DFT results

At the r2SCAN+U level, orthorhombic La3MoO7 in P212121 (calculated at 300 K) shows a frequency at which the normalised accumulated lattice thermal conductivity reaches 50% of 41 cm⁻¹ and a frequency at which the normalised accumulated lattice thermal conductivity reaches 90% of 194 cm⁻¹.